Simulation summary

| Compound | Space group | Method | Cell volume per atom [Å3/atom] |
|---|---|---|---|
| rhombohedral Co3 Ga1 Nd2 | #166 | r2SCAN | 17.8 |
| orthorhombic Ni1 Sn1 Te3 | #62 | r²SCAN+rVV10 | 26.3 |
| trigonal Ge1 Hf1 In2 Te6 | #143 | r²SCAN+rVV10 | 31.9 |
| orthorhombic Hf1 Si2 Zn1 | #51 | r2SCAN | 17.0 |
| trigonal Co1 Hf2 Se6 | #162 | r²SCAN+rVV10 | 23.2 |
| ScNbO3 | Pca21 | r²SCAN+rVV10 | 11.4 |
| monoclinic F2 O1 Pt1 | #9 | r²SCAN+rVV10 | 11.5 |
| monoclinic La2 Ni1 Sr1 Te5 | #11 | r2SCAN | 32.7 |